formula & space group & system & theory & Bader charge on Cl [e] & volume of the Cl atom's Bader basin [Å^3] \\
\hline
Ru-Ti compound RuTi & Pm-3m & $\mathrm{Cl_{i}}$ migration, highest-energy TS for 3D migration, Cl coordination: 3 Ru + 2 Ti & DFT-r2SCAN & -0.84 & 13.3 \\